Calculated properties

Calculations on Ta(Hf)-H(i) in ordered Hf0.5Zr0.5O2 [Pc] (spin-polarized, total moment 1 μB at charge state -1 and 0 μB at charge state -2, not the lowest-energy structure but a metastable one at charge state -2) with DD-r²SCAN (remark: a lower electronic state was found; such values missed their lab check) yield a Franck–Condon relaxation energy in charge state -1 after a vertical transition from charge state -2 of 1.32 eV, a Huang–Rhys S of the final charge state -1 after a vertical transition at the geometry of charge state -2 of 57, a 1D effective phonon energy ħΩ, charge -1, -1/-2 CCD of 19 meV, a Franck–Condon relaxation energy in charge state -2 after a vertical transition from charge state -1 of 1.13 eV, a Huang–Rhys S of the final charge state -2 after a vertical transition at the geometry of charge state -1 of 41 and a 1D effective phonon energy ħΩ, charge -2, -1/-2 CCD of 22 meV.